Calculated properties

IrSnS4 (C2/m), sheet, 4 layers | r2SCAN+D3(BJ) | near-Fermi-level density of states (DOS, window half-width ≈ 0.2 eV) 0.640 states/eV per atom
Np2Pt2In (P4/mbm) | DFT-PBEsol | near-Fermi-level density of states (DOS, window half-width ≈ 0.2 eV) 3.137 states/eV per atom | spin polarization ratio near the Fermi energy 80.28 % | maximum site-projected spin moment 3.499 μ_B
monoclinic TaVC2 (C2/m), (1 0 0) slab, 12.9 Å film | vdW-DF | near-Fermi-level density of states (DOS, window half-width ≈ 0.2 eV) 0.444 states/eV per atom
Zn3In (Cmcm) | DFT (LDA) | near-Fermi-level density of states (DOS, window half-width ≈ 0.2 eV) 0.306 states/eV per atom
Ni7Zn3 (C2/m), (010) surface, 7.2 Å film | DFT-PBEsol | near-Fermi-level density of states (DOS, window half-width ≈ 0.2 eV) 1.102 states/eV per atom | spin polarization ratio near the Fermi energy -45.88 % | maximum site-projected spin moment 0.488 μ_B
tetragonal AlCuCoTa (P4mm), (1 1 0) slab, 4.0 Å film | DFT-r2SCAN | near-Fermi-level density of states (DOS, window half-width ≈ 0.2 eV) 0.817 states/eV per atom
trigonal NbHf3C2Si2 (P3m1), (11-20) slab, 8.0 Å film | TM | near-Fermi-level density of states (DOS, window half-width ≈ 0.2 eV) 0.433 states/eV per atom
tetragonal ZrScP2 (P4/mmm), (1 1 0) slab, 5.2 Å film | DFT-HSE06 | near-Fermi-level density of states (DOS, window half-width ≈ 0.2 eV) 0.275 states/eV per atom
tetragonal In4Ti5 (I4/mmm) | DFT-HSE06 | near-Fermi-level density of states (DOS, window half-width ≈ 0.2 eV) 0.372 states/eV per atom
tetragonal AlGa3Ba (I4mm), (1 0 0) slab, 9.1 Å film | DFT-r2SCAN | near-Fermi-level density of states (DOS, window half-width ≈ 0.2 eV) 0.518 states/eV per atom
tetragonal CoLaBN (P4/nmm), (1 0 0) slab, 9.2 Å film | DFT (LDA) | near-Fermi-level density of states (DOS, window half-width ≈ 0.2 eV) 0.367 states/eV per atom
RuCoCu (P-3m1), (10-10) surface, 6.7 Å film | HSE12 (remark: doubtful: the run may have ended in a false, metastable or unconverged electronic or spin state) | near-Fermi-level density of states (DOS, window half-width ≈ 0.2 eV) 0.309 states/eV per atom | spin polarization ratio near the Fermi energy -25.28 %
orthorhombic CuPt2 (Pnma), (1 0 0) slab, 7.6 Å film | r2SCAN+SOC | near-Fermi-level density of states (DOS, window half-width ≈ 0.2 eV) 0.954 states/eV per atom
tetragonal SnNiRhLaAs (P4/nmm), (1 0 0) slab, 6.4 Å film | DFT-PBEsol | near-Fermi-level density of states (DOS, window half-width ≈ 0.2 eV) 0.903 states/eV per atom
In4AuNi2, (10-11)-oriented slab, about 7 Å thick (on the ordered crystal's own axes), with Sn for the outermost In | DFT-PBEsol (remark: doubtful) | near-Fermi-level density of states (DOS, window half-width ≈ 0.2 eV) 0.572 states/eV per atom
hexagonal Al3RhIr2Hf3 (P-62m), (10-10) slab, 12.4 Å film | MS-PBEl | near-Fermi-level density of states (DOS, window half-width ≈ 0.2 eV) 0.624 states/eV per atom
tetragonal InMg2SrGe (I4mm) | r2SCAN+SOC | near-Fermi-level density of states (DOS, window half-width ≈ 0.2 eV) 0.242 states/eV per atom
tetragonal Rh4MnHf5 (P4/mmm) | DFT-HSE06 (remark: doubtful) | near-Fermi-level density of states (DOS, window half-width ≈ 0.2 eV) 0.619 states/eV per atom
tetragonal Sn4CdTe5 (I4/m), (1 0 0) slab, 14.8 Å film | MS1 | near-Fermi-level density of states (DOS, window half-width ≈ 0.2 eV) 0.104 states/eV per atom
Co2Ir3W, (110)-oriented slab, about 8 Å thick (on the ordered crystal's own axes), with Ni for the outermost Co | DFT-r2SCAN | near-Fermi-level density of states (DOS, window half-width ≈ 0.2 eV) 1.051 states/eV per atom | spin polarization ratio near the Fermi energy -25.34 % | maximum site-projected spin moment 1.753 μ_B
SnMgP, (10-11)-oriented slab, about 8 Å thick (on the ordered crystal's own axes) | DFT-PBEsol | near-Fermi-level density of states (DOS, window half-width ≈ 0.2 eV) 0.468 states/eV per atom
UAsS (P4/nmm) | DFT-HSE06 | near-Fermi-level density of states (DOS, window half-width ≈ 0.2 eV) 0.332 states/eV per atom | spin polarization ratio near the Fermi energy 58.02 % | maximum site-projected spin moment 2.280 μ_B; vs observed: ordered moment 1.14 μB (for U, neutron diffraction)
orthorhombic PtNbSi (Pnma), (0 0 1) slab, 14.7 Å film | HSE12 | near-Fermi-level density of states (DOS, window half-width ≈ 0.2 eV) 0.427 states/eV per atom
trigonal Al2Ni3PdHf2 (P3m1), (11-20) slab, 4.1 Å film | DFT-r2SCAN | near-Fermi-level density of states (DOS, window half-width ≈ 0.2 eV) 0.723 states/eV per atom
orthorhombic Ir2LaSrGe4 (Amm2) | r2SCAN+SOC | near-Fermi-level density of states (DOS, window half-width ≈ 0.2 eV) 0.456 states/eV per atom
CuNi2Sb, (110)-oriented slab, about 10 Å thick | DFT-r2SCAN | near-Fermi-level density of states (DOS, window half-width ≈ 0.2 eV) 0.579 states/eV per atom
rhombohedral MoTiC (R3m), (11-20) slab, 4.5 Å film | DFT (LDA) | near-Fermi-level density of states (DOS, window half-width ≈ 0.2 eV) 1.125 states/eV per atom
Mg6PtAg2 (P-3m1) | MS-PBEl | near-Fermi-level density of states (DOS, window half-width ≈ 0.2 eV) 0.290 states/eV per atom
Na2TcI6 (R-3) | DFT-r2SCAN | near-Fermi-level density of states (DOS, window half-width ≈ 0.2 eV) 1.214 states/eV per atom
rhombohedral VO (R-3m), (11-20) slab, 7.9 Å film | DFT-PBEsol | near-Fermi-level density of states (DOS, window half-width ≈ 0.2 eV) 0.786 states/eV per atom | spin polarization ratio near the Fermi energy 20.81 % | maximum site-projected spin moment 0.985 μ_B
cubic Al12Ru (Im-3), (0 0 1) slab, 3.7 Å film | DFT-HSE06 (remark: doubtful) | near-Fermi-level density of states (DOS, window half-width ≈ 0.2 eV) 0.345 states/eV per atom
monoclinic Ti2Hf2N3 (C2/m), (0 0 1) slab, 15.2 Å film | r2SCAN+rVV10+SOC | near-Fermi-level density of states (DOS, window half-width ≈ 0.2 eV) 0.504 states/eV per atom